When rhombohedral ordered ZnS0.6Se0.2Te0.2 [No. 160] (+3% biaxial strain in the (10-10) plane) is calculated with DFT (r2SCAN), the strain-induced change in total energy is 14.73 meV atom⁻¹ and the mean biaxial stress (tension positive) is 3.492 GPa.
When orthorhombic Sn2Si2CGe3 [No. 38] (-3% uniaxial strain along [001]) is calculated with DFT (r2SCAN), the strain-induced change in total energy is 5.514 meV atom⁻¹ and the stress along the uniaxial loading direction (positive for tension) is -2.604 GPa.